| Compound | Symmetry | Functional | Shear modulus (Hill average) [GPa] | Young's modulus (Hill average) [GPa] | Elastic constant C11 [GPa] | Elastic constant C12 [GPa] | Elastic constant C13 [GPa] | Elastic constant C33 [GPa] |
|---|---|---|---|---|---|---|---|---|
| RuCoSi4 | P4/mmm | MACE-MPA-0 (machine-learned potential) | 35.43 | 99.21 | 178.7 | 151.7 | 161.1 | 195.3 |